{"compound": "the reaction TiCpCl3* → Ti(cyclo[CCHCHCHCH])Cl3* + H* on Si-terminated C54-TiSi2(111)", "method": "r²SCAN+rVV10//rev-vdW-DF2", "remark": "this method puts whole depositions too far uphill", "reaction energy (each species adsorbed separately) [eV]": -0.18}
{"compound": "GaAs", "space_group": "F-43m", "system": "under a constant hydrostatic pressure of 8 GPa, in tension along [111], other stresses relaxed, stress and strain counted from the hydrostatic state", "method": "r2SCAN", "distance between the Ga-As neighbours that the load stretches most (at 23.8% tensile strain) [Å]": 2.917, "distance between the Ga-As neighbours that the load stretches most (at 25% tensile strain) [Å]": 2.980}